We ran r²SCAN on S substituting for Co at the Σ5 (310)[001] symmetric tilt grain boundary in fluorite CoSi2 (on a Co site at a distance of 1.3 Å from the grain boundary plane, 1 solute atom per 0.89 nm² of boundary) (remark: not checked against measurements; a lower, rearranged form isn't counted) and found that its segregation energy relative to a substitutional site in bulk CoSi2 (negative = favorable segregation) is -0.33 eV.